Computed values

ZnGeN2 [P3m1, No. 156], ε_biax = +1.5% in the (0001) plane by PET-OMat-S+D3(BJ) (machine-learned potential) -> strain energy per atom 5.485 meV atom⁻¹, average in-plane normal stress (+ tensile, − compressive) 4.863 GPa
matlockite-type BaFCl [P4/nmm], +1.6% biaxial strain in the (001) plane by PBE+D3(BJ) -> strain energy per atom 2.220 meV atom⁻¹, average in-plane normal stress (+ tensile, − compressive) 0.873 GPa
cristobalite-type BPO4 [I-4, No. 82], ε_biax = +1.5% in the (001) plane by r2SCAN -> strain energy per atom 0.794 meV atom⁻¹, average in-plane normal stress (+ tensile, − compressive) 1.343 GPa
TiTa5Ru6 [P2/m, No. 10], ε_biax = -2% in the (010) plane by MACE-MPA-0 (machine-learned potential) -> strain energy per atom 13.91 meV atom⁻¹, average in-plane normal stress (+ tensile, − compressive) -7.170 GPa
ordered Mg0.5Zn0.5SiO3 [C2/c, No. 15], +0.75% [100]/[010] shear strain by rigid-ion Morse (force field) -> strain energy per atom 0.092 meV atom⁻¹, shear component of the stress tensor 0.364 GPa
hexagonal InN, ε_biax = -1.5% in the (10-10) plane by PBE+D3(BJ) -> strain energy per atom 4.789 meV atom⁻¹, average in-plane normal stress (+ tensile, − compressive) -3.169 GPa
V6CN5 [P2/m, No. 10], +2% biaxial strain in (001), no Poisson relaxation by GFN1-xTB (tight binding) -> strain energy per atom 10.12 meV atom⁻¹, average in-plane normal stress (+ tensile, − compressive) 7.407 GPa
GaAlO3 [R3, No. 146], +2.25% biaxial strain in (0001), no Poisson relaxation by PBE -> strain energy per atom 14.80 meV atom⁻¹, average in-plane normal stress (+ tensile, − compressive) 10.64 GPa
In5PAs4 [Cm], -4.5% biaxial strain in the (001) plane by PET-OMat-S (machine-learned potential) -> strain energy per atom 33.17 meV atom⁻¹, average in-plane normal stress (+ tensile, − compressive) -4.144 GPa
ordered Cd0.5Hg0.5S [P3m1, No. 156], -2% strain applied along the [11-20] axis by Stillinger-Weber (force field) -> strain energy per atom 2.785 meV atom⁻¹, σ_uniaxial (tensile > 0) -1.782 GPa
TaNbO5 [Pmc2_1, No. 26], ε_biax = +1.2% in the (010) plane by PET-MAD-S 1.6 (machine-learned potential) -> strain energy per atom 1.320 meV atom⁻¹, average in-plane normal stress (+ tensile, − compressive) 1.346 GPa
CoNiSe2 [P-3m1, No. 164], ε_biax = -1% in the (0001) plane by PET-OMat-S (machine-learned potential) -> strain energy per atom 1.688 meV atom⁻¹, average in-plane normal stress (+ tensile, − compressive) -1.748 GPa
Sr4HgCdGe2 [R-3m], -3% biaxial strain in the (11-20) plane by SevenNet-l3i5 (machine-learned potential) -> strain energy per atom 10.27 meV atom⁻¹, average in-plane normal stress (+ tensile, − compressive) -1.964 GPa
ordered Si0.5Ge0.5 [P3m1, No. 156], ε_biax = -1.5% in the (11-20) plane by Tersoff (force field) -> strain energy per atom 5.862 meV atom⁻¹, average in-plane normal stress (+ tensile, − compressive) -3.005 GPa
ZnS [P6_3mc, No. 186], ε_biax = -0.8% in the (0001) plane by Stillinger-Weber (force field) -> strain energy per atom 0.809 meV atom⁻¹, average in-plane normal stress (+ tensile, − compressive) -0.894 GPa
ordered Mg0.75Zn0.25O [Pmm2, No. 25], +1.5% biaxial strain in (010), no Poisson relaxation by rigid-ion Morse (force field) -> strain energy per atom 4.825 meV atom⁻¹, average in-plane normal stress (+ tensile, − compressive) 4.407 GPa